Calculated properties

Compound & Case & Functional & Remark & Reactive chemisorption energy, gas-phase reference (negative = exothermic) [eV] \\
\hline
SiCl$_2$ adsorbed on α-cristobalite SiO$_2$(101) with 4.9 × 10¹⁴ single silanols per cm² & coverage 0.61 per nm², reacted: SiOHCl2 (with OH from the surface, on Si) & RPBE-D3//r2SCAN+rVV10 & the same calculation in r2SCAN+rVV10 missed its lab check; other products may be lower & -1.58 \\
SF$_4$ on clean Si(100)-p(2×2) with buckled dimers & coverage 0.85 per nm², reacted: split into SF (on Si) and 3 × F (on Si), 3 S-F bonds opened & rev-vdW-DF2//r2SCAN+rVV10 & the same calculation in r2SCAN+rVV10 missed its lab check; other products may be lower & -8.15 \\